Simulation summary

orthorhombic perovskite sodium metatantalate (Pnma), +2% [001] uniaxial strain / PBE / mean electronic dielectric constant ε_∞: 5.295 / isotropically averaged refractive index n(λ → ∞): 2.301
stishovite (silicon(IV) oxide), +2.25% shear, axes [110] and [001] / PBEsol / mean electronic dielectric constant ε_∞: 3.467; vs observed: unstrained SiO2 (amorphous): electronic permittivity 2.13 (293 K, square of refractive index)
CdBaPF (P4/nmm) / LDA (remark: doubtful) / mean electronic dielectric constant ε_∞: 7.723 / isotropically averaged refractive index n(λ → ∞): 2.779
Sc3InAl2N6 (Cm), +1.5% biaxial strain in the (001) plane / r2SCAN+D3(BJ) / mean electronic dielectric constant ε_∞: 7.563 / isotropically averaged refractive index n(λ → ∞): 2.750
Tl3AsS3 (R3m), +2% biaxial strain in the (11-20) plane / PBEsol (remark: doubtful) / mean electronic dielectric constant ε_∞: 10.78 / isotropically averaged refractive index n(λ → ∞): 3.283
aluminum orthotantalate (I-4m2) / PBEsol / mean electronic dielectric constant ε_∞: 4.457 / isotropically averaged refractive index n(λ → ∞): 2.111 / double refraction (n_e − n_o): 0.005
MgSiSb2 (Pna21) / PBEsol (remark: doubtful) / mean electronic dielectric constant ε_∞: 12.93 / isotropically averaged refractive index n(λ → ∞): 3.596
Sr2CsAsI2 (P-6m2) / PBE (remark: doubtful) / mean electronic dielectric constant ε_∞: 5.316 / isotropically averaged refractive index n(λ → ∞): 2.306
wurtzite aluminium nitride / PBE / mean electronic dielectric constant ε_∞: 4.523 / isotropically averaged refractive index n(λ → ∞): 2.127 / double refraction (n_e − n_o): 0.051; vs observed: electronic permittivity 4.6, refractive index 2.2 (wurtzite, 300 K)
ordered Hf0.5Zr0.5S2 (P2/m), +6.75% shear, axes [010] and [100] / PBE+D3(BJ) (remark: doubtful) / mean electronic dielectric constant ε_∞: 9.681 / isotropically averaged refractive index n(λ → ∞): 3.111
GaP (R-3m), +1.5% biaxial strain in the (0001) plane / PBEsol (remark: doubtful) / mean electronic dielectric constant ε_∞: 12.79 / isotropically averaged refractive index n(λ → ∞): 3.576; vs observed: unstrained GaP (F-43m): electronic permittivity 9.08; unstrained GaP (sphalerite, F-43m): refractive index 3.37
tin(IV) oxide (P42/nmc) / PBE (remark: doubtful) / mean electronic dielectric constant ε_∞: 6.117 / isotropically averaged refractive index n(λ → ∞): 2.473; vs observed: SnO2 (P42/mnm): electronic permittivity 4.1 (approximate value); SnO2 (rutile, P42/mnm): refractive index 1.9968 (tetragonal)
AlScP2 (P3m1), under 4 GPa / LDA / mean electronic dielectric constant ε_∞: 9.300 / isotropically averaged refractive index n(λ → ∞): 3.050
wurtzite aluminium arsenide, +3% equibiaxial strain in (0001) / PBEsol (remark: doubtful) / mean electronic dielectric constant ε_∞: 9.840 / isotropically averaged refractive index n(λ → ∞): 3.137; vs observed: unstrained AlAs (F-43m): refractive index 3 (at 900 nm); unstrained AlAs (phase not stated): electronic permittivity 8.16 (printed as refractive index squared)
Au2WS4 (P-42m), -3% uniaxial strain along [110] / PBE+D3(BJ) (remark: doubtful) / mean electronic dielectric constant ε_∞: 7.313 / isotropically averaged refractive index n(λ → ∞): 2.704
YRbOSe (Pmm2), lattice parameters set to RbYOS values / PBEsol (remark: doubtful) / mean electronic dielectric constant ε_∞: 4.020
2H-copper indium oxide (P63/mmc) / PBE (remark: doubtful) / mean electronic dielectric constant ε_∞: 5.443 / isotropically averaged refractive index n(λ → ∞): 2.333
strontium hafnium oxide (R3m) / PBEsol / mean electronic dielectric constant ε_∞: 4.424 / isotropically averaged refractive index n(λ → ∞): 2.103 / double refraction (n_e − n_o): -0.002
ordered Sn0.5Si0.5O2 (C2221) / PBE / mean electronic dielectric constant ε_∞: 2.716 / isotropically averaged refractive index n(λ → ∞): 1.648
Zn4SeTe3 (P-4m2) / PBEsol (remark: doubtful) / mean electronic dielectric constant ε_∞: 8.930 / isotropically averaged refractive index n(λ → ∞): 2.988
α-lithium aluminium oxide, +1% equibiaxial strain in (0001) / PBE+D3 / mean electronic dielectric constant ε_∞: 3.106
Al2GaPAs2 (P3m1), +2.25% equibiaxial strain in (0001) / PBE (remark: doubtful) / mean electronic dielectric constant ε_∞: 10.76
Ge5HfN8 (I-4) / PBEsol / mean electronic dielectric constant ε_∞: 6.197 / isotropically averaged refractive index n(λ → ∞): 2.490
ordered Sn0.2Si0.8C (I-4m2), +0.75% equibiaxial strain in (001) / PBE (remark: doubtful) / mean electronic dielectric constant ε_∞: 7.631 / isotropically averaged refractive index n(λ → ∞): 2.762